Calculated properties

| Compound | Case | Method | Remark | Quadrupole coupling C_Q of ¹⁷O [MHz] |
|---|---|---|---|---|
| low-density non-crystalline InGaZnO₄ (mass density 4.75 g/cm³) | O atom (bonded to 1 In and 2 Ga; 3.79 Å from the defect) at interstitial H (charge -1; as H on metal; nearest metals Zn at 1.7 Å, In at 2.2 Å, In at 2.2 Å, Ga at 2.9 Å and In at 3.3 Å) | HSE06 on r2SCAN geometries | such values missed their lab check; a learned potential made the glass; usually not the lowest form at this charge; includes a lasting rearrangement of the glass | 6.18 |